Crystal; Case; Method; Remark; Result
fluorinated (-111) facet of m-HfO2 carrying 18.3 F per nm²; one impact of a neutral 35 eV Ar atom, incident along the normal, aimed at a point 0.1 Å from the highest atom, which is F, on a line that passes 0.08 Å from F 1.8 Å above the top and 0.69 Å from Hf at the top, slab at 0 K; r2SCAN molecular dynamics; "not checked against measurements; the total energy wasn't well conserved; one trajectory, not a mean"; "kinetic energy of the reflected argon atom 0.22 eV; final-to-initial energy ratio of scattered Ar 0.6 %; kinetic energy of the F ejected from the front 4.42 eV"
adsorbate-free amorphous InGaZnO4; one impact of a neutral 35 eV Ar atom, incident along the normal, aimed at a point 0.1 Å from the middle of the widest gap between the top atoms, on a line that passes 1.13 Å from O 1.8 Å below the top and 1.83 Å from Zn 2.4 Å below the top, slab at 0 K; r2SCAN molecular dynamics; "not checked against measurements; one trajectory, not a mean; a learned potential made the glass"; "kinetic energy of the reflected argon atom 1.57 eV; final-to-initial energy ratio of scattered Ar 4.5 %; exit angle of the scattered Ar from the surface normal 17 degrees; scattering angle θ of reflected argon (from the direction of incidence) 163 degrees"
Si(111), with one H on each top Si atom, after 5.2 exchanges per nm² of H for Cl; one impact of a neutral 50 eV Ar atom, incident along the normal, aimed at a point 0.1 Å from the highest Si atom, on a line that passes 0.10 Å from H 1.5 Å above the top and 0.10 Å from Si at the top, slab at 0 K; r2SCAN molecular dynamics; "not checked against measurements; one trajectory, not a mean"; "kinetic energy of the reflected argon atom 2.19 eV; final-to-initial energy ratio of scattered Ar 4.4 %; kinetic energy of the H ejected from the front 11.48 eV; exit angle of the H ejected from the front (from the normal) 45 degrees; exit angle of the scattered Ar from the surface normal 6 degrees; scattering angle θ of reflected argon (from the direction of incidence) 174 degrees"
Mo(110) surface with θ_O = 0.5 ML in threefold hollow sites and (2×1) order; one impact of a neutral 50 eV Ar atom, incident along the normal, aimed at a point 0.1 Å from the highest atom, which is O, on a line that passes 0.10 Å from O 1.1 Å above the top and 1.65 Å from Mo at the top, slab at 0 K; r2SCAN molecular dynamics; "not checked against measurements; one trajectory, not a mean"; "kinetic energy of the reflected argon atom 1.64 eV; final-to-initial energy ratio of scattered Ar 3.3 %; exit angle of the scattered Ar from the surface normal 12 degrees; scattering angle θ of reflected argon (from the direction of incidence) 168 degrees"